Calculated properties

Formula & Space group & System & Functional & Result & experimental value \\
\hline
KO3Br & P2_1/m & on the lattice of KO3Cl & GGA-PBEsol & min. optical phonon freq. at Γ (imag. as negative) 45.02 cm-1; ⟨ε_∞⟩ 2.709; directionally averaged long-wavelength refractive index 1.646 & unstrained KO3Br (trigonal, R3m): refractive index = 1.599 (at 589 nm, along c) \\
Pt7Co4 & P-1 & - & PET-OMat-S (machine-learned potential) & min. optical phonon freq. at Γ (imag. as negative) 67.19 cm-1 & - \\
LiGa2PSe2 & I-4m2 & - & PET-OMAD-S (machine-learned potential) & min. optical phonon freq. at Γ (imag. as negative) 64.59 cm-1 & - \\
CaNb2In4 & I4/mmm & - & PET-OMat-S (machine-learned potential) & min. optical phonon freq. at Γ (imag. as negative) 68.98 cm-1 & - \\
Cd4Co & Ibam & - & GGA-PBEsol & min. optical phonon freq. at Γ (imag. as negative) 35.61 cm-1 & - \\
V2WRe2 & R-3m & - & GGA-PBEsol & min. optical phonon freq. at Γ (imag. as negative) 164.9 cm-1 & - \\
Co2NiPd & P21/m & - & EAM (force field) & min. optical phonon freq. at Γ (imag. as negative) 65.51 cm-1 & - \\
Sr2ZrSnO6 & P2_1/c & - & rigid-ion Morse (force field) & min. optical phonon freq. at Γ (imag. as negative) 83.01 cm-1 & - \\